At the r²SCAN on HSE06 geometries level, Ni_Si in diamond cubic Si (charge +1, spin 1/2, about C3v symmetry, nucleus: Si with 4 Si at 2.36 Å, 7.64 Å from the atom with the most spin, mean of 3 alike) (remark: sensitive to the k-mesh; the isotropic part lacks core polarization) shows an isotropic ²⁹Si hyperfine coupling a of -4.79 MHz and an axial ²⁹Si hyperfine coupling b (A∥ = a + 2b) of -1.30 MHz.